{"compound": "intermetallic SrAu₅", "space_group": "F4̄3m", "method": "r²SCAN", "density [g/cm³]": 14.48, "energy above competing phases [meV/atom]": 29, "cohesive energy [eV/atom]": 3.61, "states at Fermi level [per eV per atom]": 0.25}
{"compound": "Ga1 O1 Sb1 Sr1", "space_group": "P6₃mc", "method": "r²SCAN", "volume [Å³/atom]": 23.7}
{"compound": "NaZnAs (sodium zinc arsenide)", "space_group": "Pnma", "method": "r2SCAN+rVV10", "hole mass in the heaviest direction [mₑ]": 0.91, "holes' distance to the next band at their edge [eV]": 0.03, "electrons' least distance to the next band, among the states near their edge [eV]": 0.15, "holes' least distance to the next band, among the states near their edge [eV]": 0.00, "mean mass of the heavier carrier [mₑ]": 0.71}
{"compound": "CaTe₃ (calcium telluride)", "space_group": "Im3̄m", "method": "PBEsol", "density [g/cm³]": 5.52, "states at Fermi level [per eV per atom]": 0.32}